Q: What does DD-RSH-CAM give for Al substituting for Te (site 3 of 5) in In7Te10 [R32] (1 in 20)?
A: The calculated widest gap near the Fermi level is 1.048 eV, the calculated gap between filled and empty levels is 1.048 eV, the net spin moment of the cell is 1 μB and the largest spin moment on one atom is 0.178 μB.

Q: What does DFT-PBEsol give for neutral Nb on the Rh site (site 1 of 4) in Nb₃Rh₇ [P-1] (30-atom cell)?
A: The density of states within about 0.4 eV of the Fermi level is 0.724 states/eV per atom.

Q: What does DFT-r2SCAN give for CsK₂I₃ [P-3m1]?
A: The volume is 49.1 Å³/atom.

Task: estimate the MACE-MPA-0+D3(BJ) (machine-learned potential) result for CaThI₆ [C2/m] (remark: without LO-TO splitting).
Answer: top optical phonon 192 cm-1

Q: What does DFT-HSE06 give for the (11-20) facet of CdIn₄Sb₄S [R3m] (9.1 Å film)?
A: The electron affinity is 3.62 eV.

Task: estimate the DFT-PBEsol result for NbPd [P4/mmm].
Answer: density of states within about 0.2 eV of the Fermi level 0.808 states/eV per atom and mean Fermi velocity 5.042 10⁵ m/s

Task: estimate the DFT-HSE06 result for ordered Ru₂Ta₀.₅Nb₁.₅C₃ [P1].
Answer: volume 11.7 Å³/atom

Q: What does DFT-HSE06 give for the neutral As vacancy (site 1 of 4) in Ga₇P₃As₄ [Imm2] (28-atom cell) (remark: doubtful)?
A: The net spin moment of the cell is 0.000 μB and the largest spin moment on one atom is 0.000 μB.